Computed values

* Au<sub>3</sub>Ag<sub>2</sub>In<sub>3</sub> (P6<sub>3</sub>/mcm), zinc incorporated on the silver sublattice, sublattice concentration 1/8: r²SCAN mean density of states in a window of roughly ±0.4 eV centred on E<sub>F</sub> 0.279 states/eV per atom
* Ti<sub>3</sub>Co<sub>4</sub>Cu (R-3m), platinum incorporated on the cobalt sublattice (next to 6 Co, 3 Cu and 5 Ti), sublattice concentration 1/16: GGA-PBEsol mean density of states in a window of roughly ±0.4 eV centred on E<sub>F</sub> 0.780 states/eV per atom, spin polarization around the Fermi energy 9.65 %, M<sub>tot</sub> per cell 2.514 Bohr magnetons, maximum local spin moment 0.323 Bohr magnetons
* Au<sub>6</sub>Cu<sub>3</sub>Ga<sub>2</sub> (P-1): GGA-PBEsol mean density of states in a window of roughly ±0.4 eV centred on E<sub>F</sub> 0.293 states/eV per atom
* TiAl<sub>2</sub> (P6<sub>3</sub>/mmc), neutral vacancy on the aluminum sublattice (site 2 of 2), 36-atom supercell: MS-PBEl mean density of states in a window of roughly ±0.4 eV centred on E<sub>F</sub> 0.605 states/eV per atom
* NiCu<sub>2</sub>Zn<sub>3</sub> (P-3m1): LDA mean density of states in a window of roughly ±0.4 eV centred on E<sub>F</sub> 0.348 states/eV per atom
* WC-type NbN, cadmium incorporated on the niobium sublattice, sublattice concentration 1/18: HSE mean density of states in a window of roughly ±0.4 eV centred on E<sub>F</sub> 0.138 states/eV per atom
* MoPt<sub>2</sub>SiGe<sub>2</sub> (Pmc2<sub>1</sub>): HISS mean density of states in a window of roughly ±0.4 eV centred on E<sub>F</sub> 0.169 states/eV per atom
* Au<sub>4</sub>InSn<sub>5</sub> (C2/m): HSE mean density of states in a window of roughly ±0.4 eV centred on E<sub>F</sub> 0.330 states/eV per atom